Simulation summary

bilayer of GaSe-type GaInS2 (S-In-Ga-S from the bottom) on SnSe2 in AbC AccA stacking, stacking listed bottom to top, anions in uppercase, layers strained to a common in-plane lattice constant by optB86b-vdW (remark: not checked against measurements; sensitive to the choice of valence shells) -> interlayer spacing between the facing atomic planes 3.057 Å